Task: estimate the GGA-PBE result for a 2D sheet of TaPtS3Se (in-plane ε_xx = ε_yy = -1%).
Answer: density of states N(E) averaged over approximately E_F ± 0.2 eV 0.607 states/eV per atom

Q: What does r2SCAN+D3(BJ) give for BaCu (P6_3/mmc, hexagonal) ((11-20)-plane biaxial strain: +3.6%)?
A: The density of states N(E) averaged over approximately E_F ± 0.2 eV is 0.705 states/eV per atom.

Q: What does r²SCAN give for KScRu2O6 (P4/mmm, tetragonal)?
A: The density of states N(E) averaged over approximately E_F ± 0.2 eV is 0.523 states/eV per atom.

Q: What does GGA-PBEsol give for a 2D sheet of HfTe2?
A: The density of states N(E) averaged over approximately E_F ± 0.2 eV is 0.245 states/eV per atom.

Task: estimate the rSCAN result for CsCl-type NiMn (P = 10 GPa).
Answer: density of states N(E) averaged over approximately E_F ± 0.2 eV 0.582 states/eV per atom, mean Fermi velocity ⟨v_F⟩ 4.330 10⁵ m/s, spin polarisation near the Fermi level -47.05 % and largest on-site spin moment 3.693 Bohr magnetons

Q: What does GGA-PBEsol give for Sn2Cd2SeTe3 (Pm) (on the lattice of Sn2Ge2SeTe3)?
A: The density of states N(E) averaged over approximately E_F ± 0.2 eV is 0.221 states/eV per atom.

Q: What does PW91 give for RuWCN (Pmm2)?
A: The density of states N(E) averaged over approximately E_F ± 0.2 eV is 0.749 states/eV per atom and the mean Fermi velocity ⟨v_F⟩ is 3.075 10⁵ m/s.

Q: What does GGA-PBE give for a sheet of ZnSc2S4 (remark: doubtful)?
A: The density of states N(E) averaged over approximately E_F ± 0.2 eV is 0.308 states/eV per atom.